DFT results

(11-20) trigonal AgCo3Ir2 surface (#156), 4.0 Å film by PBEsol -> near-Fermi-level density of states (DOS, window half-width ≈ 0.2 eV) 1.229 states/eV per atom, spin polarization P close to the Fermi level -22.33 %, maximum atom-resolved spin moment 1.928 μ_B
tetragonal HfPd5Sc4 (#123) by vdW-DF -> near-Fermi-level density of states (DOS, window half-width ≈ 0.2 eV) 0.764 states/eV per atom